Calculated properties

Ge(110), with one F on each top Ge atom, etch step (*Ge)(*GeF)2GeF + H2O(g) → (*Ge)(*GeF)GeF(OH) + *GeHF (H2O breaking the Ge-Ge chain bond), 1.36 nm² cell / transition-state theory on RPBE//r²SCAN+rVV10 (remark: r2SCAN+rVV10 missed its lab check on barriers) / log10 of the rate of passage through the TS in s⁻¹ per free site from the gas-phase reactant at 1 Torr and 25 °C -28.9 / log10 of the rate of passage through the TS in s⁻¹ per free site from the gas-phase reactant at 1 Torr and 250 °C -15.8 / log10 of the rate of passage through the TS in s⁻¹ per free site from the gas-phase reactant at 1 Torr and 600 °C -8.7
NH2 + O → NH + OH reaction with all species adsorbed on Ir(100) / optB88-vdW//rev-vdW-DF2 (remark: not checked against measurements) / surface reaction energy ΔE, each adsorbate in its own cell 0.20 eV
the reaction WO2(C2H5)Cl* + H* → WO2Cl* + C2H6* on W(110) / rev-vdW-DF2 / tungsten-carbon distance in the activated complex (bond being broken) 2.35 Å / length of the forming C-H bond in the transition state 1.56 Å / rigid-slab imaginary frequency at the first-order saddle point, given as a positive number 890 cm⁻¹ / net atomic Bader charges summed over the adsorbate in the transition state -1.64 e / ΔZPE‡ (forward) -0.03 eV
BN (F-43m, No. 216), pair made of substitutional Mg on the B site and the N vacancy, charge +1, spin 1/2, about C3v symmetry, nucleus: N with 4 B at 1.48 to 1.61 Å, 1.48 Å from the atom with the most spin, mean of 3 alike / HSE / smallest-magnitude principal value of the ¹⁴N hyperfine tensor -1.02 MHz / ¹⁴N principal hyperfine coupling constant (middle by magnitude) -1.21 MHz / largest-magnitude principal value of the ¹⁴N hyperfine tensor 3.04 MHz / core-polarization contribution to the ¹⁴N isotropic hyperfine coupling constant -0.95 MHz
the aqueous cleavage of the Si-O bond of SiF3-OSiH3 (a cluster model of SiO2) by F⁻, no further explicit waters, etchant at 1 mol/L, associative path / ωB97M-V/SMD//B3LYP-D4 (remark: this method missed its lab check; the change with temperature is unreliable; rough, as its top isn't a saddle; with so few waters the barrier may be far off) / overall free-energy barrier ΔG‡ (80 °C, largest climb from the reactants or any earlier minimum) 147.2 kJ mol⁻¹ / common logarithm of the transition-state theory (TST) rate per bond per second in 1 molar etchant at 80 °C -8.9
a free-standing (-111) film of 6 cation layers cut from monoclinic (P21/c) ZrO2, with 2 H2O taken up on each face, doped with 2 Gd for Zr and 1 O vacancy per 44 Å² cell, dopants in the middle layers / r²SCAN+rVV10 (remark: not checked against measurements) / E_sol vs. Gd2O3 (bixbyite, consumed) and ZrO2 (monoclinic, released) 0.669 eV per Gd
zero-bias MIM junction of FE Hf0.5Zr0.5O2(001) (Pca2_1) with Mo(110) on both sides, 8 cation planes thick, ordered alloy, bcc Mo strained to fit the film, single domain, polarization counted from cubic fluorite, with In in place of all the outermost cations and 1/2 O removed for each outermost cation at its top interface, polarized toward the top interface / r²SCAN+rVV10 (remark: the same calculation in HSE06 missed its lab check; an interface reacted) / electron injection barrier at the electrode from which the polarization points away 1.71 eV / electron SBH at the interface on the head side of the polarization vector 2.27 eV / hole injection barrier at the electrode from which the polarization points away 2.91 eV / depth of the valence-band maximum below the electrode Fermi level (P toward the interface) 2.35 eV
sinoite (Si2N2O), substitutional Bi on the Si site, overall spin moment 1 μB when the defect charge is 0, 0 μB when it is -1 / HSE (remark: such values missed their lab check) / ΔE_rel at q = 0, initial geometry q = -1 1.07 eV / S_HR in charge state 0, from the geometry of charge state -1 53 / effective vibrational energy ħΩ of the charge 0 state along the 0/-1 configuration coordinate 16 meV / ΔE_rel at q = -1, initial geometry q = 0 1.13 eV / S_HR in charge state -1, from the geometry of charge state 0 42 / effective vibrational energy ħΩ of the charge -1 state along the 0/-1 configuration coordinate 22 meV
amorphous InGaO_x (In/Ga = 1/2), In atom (neighbours O at 2.09, 2.11, 2.16, 2.20, 2.22 and 2.26 Å; nearest metal Ga at 3.07 Å), defect-free, melt-quenched sample 6 / LAK ΔSCF on r²SCAN geometries (remark: not checked against measurements; a learned potential made the glass) / indium 3d core-level binding energy minus its mean value in the film without defects -0.03 eV
Al(C2H5)3 on Al-terminated θ-CuAl2(001) with 6.2 preadsorbed I atoms per nm², 1.46 nm² surface supercell / optB88-vdW//rev-vdW-DF2 (remark: the same calculation in rev-vdW-DF2 missed its lab check on clean surfaces; it binds differently on the clean surface) / ΔΔE_ads vs. clean surface (positive = weaker binding) 0.46 eV
amorphous InZnO_x (In/Zn = 1/1), O atom (bonded to 1 In and 3 Zn; 2.78 Å from the defect) at an O vacancy with one H 4.6 Å away (charge -1; as H on metal; the missing O was bonded to 3 In and 1 Zn; the metals nearest to the vacant site are In at 1.7 Å, In at 2.3 Å, In at 2.5 Å, In at 2.5 Å and Zn at 3.5 Å) / r²SCAN (remark: such values missed their lab check; a learned potential made the glass; it may ionize in a larger cell; metals trap two of the electrons, and in HSE06 such forms are almost never as stable as charge +1) / oxygen-17 quadrupolar coupling C_Q -1.73 MHz / EFG asymmetry parameter η 0.47
(2×2)-O/Ru(0001), 0.25 ML in hcp hollow sites, band of the rock of CH3 bonded to C (mixed with the twist of CH2 bonded to C and two Ru; the 4th highest in wavenumber of 4 such; one mode per cell) at the reacting site after the step ZnEt2 → ZnEt* + Et*, 1.0 nm² supercell / rev-vdW-DF2 (remark: not checked against measurements; the product may have lower forms) / IR intensity per cell from the dynamic dipole normal to the surface 0.0 km/mol
amorphous Ga-Zn oxide (Ga:Zn = 1:1), O atom (bonded to 1 Ga and 2 Zn at 1.88 to 1.96 Å), defect-free, quenched sample 4 / LAK on r²SCAN geometries (remark: such values missed their lab check; a learned potential made the glass) / oxygen-17 quadrupolar coupling C_Q 4.19 MHz
aqueous cleavage of the Si-O bond of Si(C(CH3)3)(OH)2-OSiH3 (a cluster model of a low-k film or a silane's monolayer) by acid hydrolysis with H3O⁺, 1 M etchant, 3 more waters treated explicitly, associative channel / ωB97M-V/C-PCM//B3LYP-D4 (remark: this method missed its lab check; probably too high, as the hydronium must stay beside the bond) / overall free-energy barrier ΔG‡ (25 °C, largest climb from the reactants or any earlier minimum) 108.1 kJ mol⁻¹ / common logarithm of the transition-state theory (TST) rate per bond per second in 1 molar etchant at 25 °C -6.1
amorphous GaZnO_x (Ga/Zn = 1/5), O atom (bonded to 2 Ga and 1 Zn; 2.88 Å from the defect) at an O vacancy holding one H (charge -1; as H on metal; the missing O was bonded to 1 Ga and 3 Zn; nearest metals Ga at 1.6 Å, Zn at 1.8 Å, Zn at 2.1 Å, Zn at 2.7 Å and Ga at 3.2 Å) / r²SCAN (remark: not checked against measurements; a learned potential made the glass; metals trap two of the electrons, and in HSE06 such forms are almost never as stable as charge +1; without the cell's charged background, about 0.2 eV higher per unit of positive charge; with the core hole its sign may differ) / initial-state O 1s binding energy relative to the average for oxygen in the defect-free film 0.47 eV / defect-induced initial-state shift in the O 1s binding energy of the same atom 0.19 eV
slab of hexagonal wurtzite Al0.75Y0.25N(0001) in contact on both sides with the (0001) surface of short-circuited zirconium electrodes, single-domain film 8 cation planes thick, less abundant cation ordered in zigzag chains, hexagonal close-packed zirconium strained to match the film / PBEsol on r²SCAN+rVV10 geometries (remark: the same calculation in HSE06 missed its lab check; an interface reacted; a band edge is near the Fermi level in r2SCAN+rVV10, so carriers may spill into the film) / electron injection barrier at the electrode from which the polarization points away 0.00 eV / electron SBH at the interface on the head side of the polarization vector 1.11 eV / hole injection barrier at the electrode from which the polarization points away 2.72 eV / depth of the valence-band maximum below the electrode Fermi level (P toward the interface) 1.61 eV
ordered Ga0.75Al0.25P (P-43m, No. 215), substitutional Mn on the Ga site, ordered alloy, under the most favorable growth conditions for the defect, Δμ_Mn = -1.01 eV and Δμ_Ga = -0.84 eV relative to the elemental phases / r²SCAN with HSE06 band edges (remark: not checked against measurements) / formation energy at the VBM for charge state +1 0.91 eV / formation energy at the VBM for charge state 0 1.15 eV / formation energy at the VBM for charge state -1 1.82 eV / energy of defect formation with the Fermi level at the gap centre 0.68 eV
amorphous oxide with a metal composition of In:Ga:Zn = 3:1:1, O atom (bonded to 2 In and 1 Zn; to 3 In and 1 Zn without the defect; 3.88 Å from the defect) at interstitial H (charge +1; as a hydroxyl; nearest metals Zn at 2.4 Å, Zn at 2.4 Å, In at 2.7 Å, In at 2.9 Å and Ga at 3.0 Å) / r²SCAN (remark: such values missed their lab check; a learned potential made the glass; the sign means little, as η is near 1) / oxygen-17 quadrupolar coupling C_Q -4.16 MHz / EFG asymmetry parameter η 0.96
amorphous oxide with a metal composition of In:Ga:Zn = 3:1:2, O atom (bonded to 1 Ga and 2 Zn; 3.87 Å from the defect) at interstitial H (charge -1; as a hydroxyl; nearest metals Ga at 2.3 Å, Zn at 2.5 Å, In at 2.6 Å, In at 2.8 Å and Zn at 2.8 Å) / r²SCAN (remark: not checked against measurements; a learned potential made the glass; it may ionize in a larger cell; metals trap two of the electrons, and in HSE06 such forms are almost never as stable as charge +1; without the cell's charged background, about 0.2 eV higher per unit of positive charge; with the core hole its sign may differ) / initial-state O 1s binding energy relative to the average for oxygen in the defect-free film 0.20 eV / defect-induced initial-state shift in the O 1s binding energy of the same atom 0.10 eV
aqueous [Cr(H3SiO4)(OH)(H2O)4]⁺, octahedral, quartet, ligand bound by 1 O, protonated at O ×3; ligand, in any protonation state: silicate / ωB97M-V/SMD//B3LYP-D4 with no outer waters / IAO-derived charge on the chromium atom 1.54 e / IAO charge on the H3SiO4 ligand -0.65 e / IAO group charge averaged over the water ligands 0.16 e / q_IAO(OH ligand) -0.53 e / charge of the most positive hydrogen atom in the intrinsic atomic orbital basis 0.443 e / electron spin population at the chromium centre 2.89
cubic Y2O3, substitutional Al on the Y site, charge +1, spin 1/2, on the Y site with 6 O at a mean 2.28 Å, about C1 symmetry, nucleus: Y with 6 O at 2.21 to 2.35 Å, 2.32 Å from the atom with the most spin / DD-PBE0 on HSE06 geometries / site spin magnetisation (Voronoi-cell integration) -0.007 electrons
diamond cubic Si (Fd-3m), N on Si's site next to Se on Si's site, charge 0, spin 1/2, about C3v symmetry, nucleus: N with 3 Si at 1.83 Å, part of the defect, 4.56 Å from the atom with the most spin / DD-PBE0 on HSE06 geometries (remark: the cell is far too small for this state; sensitive to the k-mesh) / a_iso(¹⁴N) 23.3 MHz / axial part b of the ¹⁴N hyperfine interaction (A∥ = a_iso + 2b) 0.48 MHz / ¹⁴N nuclear quadrupole coupling constant -3.31 MHz / site spin magnetisation (Voronoi-cell integration) 0.018 electrons
monoclinic (P21/c) ZrO2 with Al on 6.25% of the cation sites and compensating vacancies on 1.56% of the O sites, with the dopants filling adjacent cation planes in turn, normal to the polar phase's c axis, stress-free, Zr30Al2O63 cell / HSE (remark: not checked against measurements) / orientationally averaged ε_∞ 4.40
rutile GeO2 (P4_2/mnm, No. 136), substitutional Au on the Ge site, spin magnetic moments of 0 and 1 μB in charge states +1 and 0, respectively, metastable in charge state 0 / HSE (remark: such energies were too low in their lab check) / vertical photoluminescence energy for electron capture at charge +1 0.66 eV / Franck-Condon photoionization energy for electron release from charge 0 2.91 eV / vertical photoluminescence energy for hole capture at charge 0 0.86 eV / Franck-Condon photoionization energy for hole release from charge +1 3.12 eV